Simulation summary

Cu2 S1 Se3 Si1 Zn1 [No. 8]
functional: r²SCAN
occupied Se 4p band center relative to the valence band maximum: -3.91 eV
S 3p PDOS per atom integrated over occupied states: 4.9
occupied S 3p band center relative to the valence band maximum: -4.60 eV